Formula; Case; Theory; Remark; Result
Si DB backed by three O atoms near the Si(110)/SiO2 interface; 4.3 Å into the amorphous SiO2 from interface 2, total charge 0, reaction: Si-H + HF → Si-F + H2; RPBE; "one path at one site in one model; not checked against measurements"; "energy of the transition state relative to the neutral passivated site alone and HF in the gas 1.77 eV; energy of the final state relative to the neutral passivated site alone and HF in the gas -0.72 eV; reaction energy from separated reactants to separated products -1.11 eV"
threefold-coordinated Ga with a dangling bond, bonded to two As and one O, near the interface of Al2O3 on the Ga-terminated GaAs(001) surface; 0.8 Å into the GaAs from interface 1, the upper cation-terminated (001) face of GaAs against Al2O3, total charge 0, reaction: among the atoms of Ga-H + HF, a step that breaks Ga-H, Al-O, Al-O, O-Al and F-H and forms Ga-O, O-Al, O-Al, Al-F, Al-F, Al-O, Al-O and H-H; r²SCAN+rVV10; "one path at one site in one model; a more direct path may be much lower; not checked against measurements"; energy of the transition state relative to the neutral passivated site alone and HF in the gas 0.63 eV